In the lab, Pd2MnSn (Fm-3m) shows a = 6.38 Å (L21, 298 K). Within vdW-DF3-opt2, Pd₂MnSn [Fm3̄m, cubic] is found to have an a of 6.367 Å.